formula & space group & theory & result \\
\hline
C8H5FeNO2S & P21/m & r2SCAN+rVV10 & mean Bader charge (N) -1.44 e; mean Bader charge (H) 0.13 e; mean Bader charge (Fe) 1.03 e; mean Bader charge (C) 0.24 e; mean Bader charge (O) -1.19 e; mean Bader charge (S) 0.19 e \\
Na$_{3}$Pd$_{3}$In$_{2}$ & P$\bar{6}$2m & DFT (r2SCAN) & mean Bader charge (Na) 0.74 e; mean Bader charge (Pd) -0.97 e; mean Bader charge (In) 0.34 e \\
YCu8In3 & R3m & DFT (r2SCAN) & mean Bader charge (Y) 1.64 e; mean Bader charge (Cu) -0.29 e; mean Bader charge (In) 0.22 e \\
TiRh & Cmmm & DFT (r2SCAN) & mean Bader charge (Ti) 1.43 e; mean Bader charge (Rh) -1.43 e \\